Simulation summary

Within r²SCAN+U, CaFeP$_2$O$_7$ (P2$_1$/c) is found to have a hole effective mass along the a axis of 7.7 m₀ and a hole effective mass along the b axis of 36 m₀.
Na$_3$TeCl$_7$ (Cm) was studied in r²SCAN+rVV10, where its electron effective mass m$_n$* (density of states) equals 3.6 m₀, its CB effective density of states at 300 K equals 1.7e+20 cm⁻³, its energy offset of the second conduction band from the first equals 0.10 eV, its valence-band hole effective mass equals 4.8 m₀, its density of states effective mass of holes equals 6.8 m₀ and its effective density of states at the valence band edge at 300 K equals 4.5e+20 cm⁻³.
Ti$_2$PdAl (P4/mmm) was studied in r²SCAN, where its compression modulus equals 138 GPa.
CeMnSi (P4/nmm) was studied in r²SCAN, where its ⟨q$_{Bader}$⟩(Ce) equals 1.15 e, its ⟨q$_{Bader}$⟩(Mn) equals 0.34 e and its ⟨q$_{Bader}$⟩(Si) equals -1.49 e.
La2ScPt2 (P4/mbm) was studied in r²SCAN, where its magnetic moment per atom equals 0.05 μ_B/atom.
Sc3CrGa3Ge2 (P-62m) was studied in r²SCAN, where its Sc-site V$_{zz}$ equals -1.04 ×10²¹ V/m², its Sc-site field-gradient asymmetry parameter equals 0.39, its Sc NQCC (absolute value) equals 5.54 MHz, its highest Sc NQR frequency equals 1.17 MHz, its Cr-site V$_{zz}$ equals -2.08 ×10²¹ V/m² and its Cr-site field-gradient asymmetry parameter equals 0.05.
Sr$_6$In$_5$Ga (Cmmm) was studied in r²SCAN, where its Sr–Ga nearest-neighbor distance equals 3.43 Å and its Sr–In nearest-neighbor distance equals 3.46 Å.
RbScIn$_2$Br$_6$ (R-3) was studied in r²SCAN+rVV10, where its formation energy relative to the convex hull equals 43 meV per atom, its cohesive energy (E$_{coh}$) equals 3.38 eV per atom and its ρ equals 3.92 g/cm3.
BaCaCuGe3 (Fmmm) was studied in r²SCAN, where its 450 nm reflectance equals 45 %, its 550 nm reflectance equals 44 %, its 633 nm reflectance equals 43 % and its 650 nm reflectance equals 43 %.
Within r²SCAN, EuRh2 (Fd-3m) is found to have a plasma frequency of 4.16 eV, a Fermi-surface rms average of v$_F$ of 2.77 ×10⁵ m/s, a product of resistivity and mean free path of 10.7 ×10⁻¹⁶ Ω m² and a current spin polarization of -44 %.
Within r²SCAN+rVV10, C$_4$H$_4$Li$_2$O$_6$ (P2$_1$/c) is found to have a C11 of 63.2 GPa, a C12 of 19.4 GPa, a C13 of 27.7 GPa, a C22 of 107 GPa, a C23 of 29.9 GPa and a C33 of 39.3 GPa.
Within r²SCAN, Mg$_{14}$FeSn (Amm2) is found to have a volume per atom of 21.6 Å³/atom.
Within r²SCAN, Ti$_3$Cu$_2$Au$_2$ (I4/mmm) is found to have a C11 of 204 GPa, a C12 of 140 GPa, a C13 of 120 GPa, a C33 of 249 GPa, a C44 of 89.0 GPa and a C66 of 121 GPa.
Pd$_2$PtAl$_2$ (Cmc2$_1$) was studied in r²SCAN, where its density of states at the Fermi level equals 0.30 per eV per atom.
Sr$_3$Al$_4$Sn$_2$ (P-62m) was studied in r²SCAN, where its width of the energy range where the principal components of Re ε differ in sign equals 0.00 eV and its mean interband ε″ (800–2500 nm) equals 33.
Within r²SCAN, Mg$_3$HfZr$_2$N$_6$ (C2/m) is found to have a bulk modulus divided by modulus of rigidity of 1.40, a longitudinal sound velocity of 7.71 km s⁻¹, a transverse elastic wave velocity v$_t$ of 4.66 km s⁻¹, an average sound velocity of 5.15 km s⁻¹, a θ$_D$ of 682 K and a κ$_{min}$ of 1.9 W/m·K.